DFT results

monoclinic Ca1 Mg2 S3 in C2/m; PBEsol; hole mass (harmonic mean over directions): 0.561 m_e; shear modulus (Hill average): 46.46 GPa; Young's modulus (Hill average): 114.5 GPa; Poisson's ratio (Hill average): 0.232; longitudinal speed of sound in a polycrystal: 7.037 km/s
trigonal F2 O6 P2 Si1 in P3̄; LDA; computed band gap: 6.62 eV